Simulation summary

Calculations on AgCo4Se8 in F-43m with hybrid DFT (HSE06) yield a theoretical bandgap of 0.00 eV.
Calculations on a (1 0 0)-oriented surface of ordered Mg0.4Cd0.6S in I-4m2 (6.1 Å film) with DFT (r2SCAN) yield a theoretical bandgap of 2.45 eV.